Cd₂STe [No. 166] / DFT (PBEsol) / lowest zone-centre optic mode frequency (negative when imaginary): 63.69 cm^-1
GdPtHgCd [No. 216] / DFT (PBE) / lowest zone-centre optic mode frequency (negative when imaginary): 52.28 cm^-1
CuCoAl2 [Fm-3m], on the lattice of IrCoAl2 / SevenNet-0 (machine-learned potential) / lowest zone-centre optic mode frequency (negative when imaginary): 80.13 cm^-1
D022 TaAl₃, [110] axis strained uniaxially by -2% / EAM (force field) / lowest zone-centre optic mode frequency (negative when imaginary): 104.2 cm^-1
Ti₂CO [No. 166] / MACE-MPA-0 (machine-learned potential) / lowest zone-centre optic mode frequency (negative when imaginary): 184.5 cm^-1
low quartz (SiO₂) / r2SCAN meta-GGA / lowest zone-centre optic mode frequency (negative when imaginary): 129.1 cm^-1 / direction-averaged optical dielectric constant: 2.383 [observed: electronic permittivity = 2.4 (α-quartz)]
Cs₂TaNbO₆ [No. 25] / SevenNet-l3i5 (machine-learned potential) / lowest zone-centre optic mode frequency (negative when imaginary): 50.10 cm^-1
GeSi3 [R3m], +1% biaxial strain in the (0001) plane / DFT (PBE) / lowest zone-centre optic mode frequency (negative when imaginary): 94.70 cm^-1